CdHg<sub>2</sub>Zn<sub>3</sub>S<sub>6</sub> (P3m1, trigonal) by GGA-PBEsol (remark: without LO-TO splitting) -> top optical phonon 336 cm-1
ordered Ge<sub>0.5</sub>Si<sub>0.5</sub>C (R3m, rhombohedral), under an applied pressure of 5 GPa by GGA-PBEsol (remark: without LO-TO splitting) -> top optical phonon 954 cm-1
RbK2CuSe2 (I4/mmm) by r²SCAN (remark: without LO-TO splitting) -> top optical phonon 335 cm-1
ScZr<sub>4</sub>Cd (Cmmm, orthorhombic), cell parameters taken from ScZr<sub>4</sub>In by r²SCAN (remark: without LO-TO splitting) -> top optical phonon 196 cm-1
ScZr2MgN (P4/mmm), +1.6% biaxial strain in the (001) plane by HSE (remark: without LO-TO splitting) -> top optical phonon 535 cm-1
Ta<sub>3</sub>C<sub>2</sub>S (P6<sub>3</sub>/mmc, hexagonal) by MACE-MPA-0 (machine-learned potential) (remark: without LO-TO splitting) -> top optical phonon 555 cm-1
ZnN<sub>6</sub> (P2<sub>1</sub>/c, monoclinic), under uniaxial strain of -0.75% in the [010] direction by rVV10 (remark: without LO-TO splitting) -> top optical phonon 2181 cm-1
Ti<sub>6</sub>SeO<sub>5</sub> (P-62m, hexagonal) by r²SCAN (remark: without LO-TO splitting) -> top optical phonon 485 cm-1
Al<sub>4</sub>N<sub>3</sub>P (Pmm2, orthorhombic) by PET-MAD-S 1.6 (machine-learned potential) (remark: without LO-TO splitting) -> top optical phonon 692 cm-1
HfPtCu<sub>2</sub> (P4/mmm, tetragonal) by SevenNet-l3i5 (machine-learned potential) (remark: without LO-TO splitting) -> top optical phonon 173 cm-1
ScInO<sub>2</sub> (P6<sub>3</sub>/mmc, hexagonal) by MACE-MPA-0 (machine-learned potential) (remark: without LO-TO splitting) -> top optical phonon 472 cm-1
BiCuO4 (Cmmm), -0.5% biaxial strain in the (001) plane by r²SCAN (remark: without LO-TO splitting) -> top optical phonon 619 cm-1
CdMoF<sub>6</sub> (R-3, rhombohedral) by GGA-PBEsol (remark: without LO-TO splitting) -> top optical phonon 614 cm-1
Cd<sub>2</sub>HgTe<sub>3</sub> (Cmc2<sub>1</sub>, orthorhombic) by GGA-PBEsol (remark: without LO-TO splitting) -> top optical phonon 152 cm-1
YGaO3 (R-3c) by r²SCAN (remark: without LO-TO splitting) -> top optical phonon 730 cm-1
PbSi<sub>5</sub> (C2/m, monoclinic) by PET-OMAD-S (machine-learned potential) (remark: without LO-TO splitting) -> top optical phonon 482 cm-1